According to r2SCAN meta-GGA, Zn3WN4 (Pmn21) has a formation energy of -0.4 eV atom⁻¹.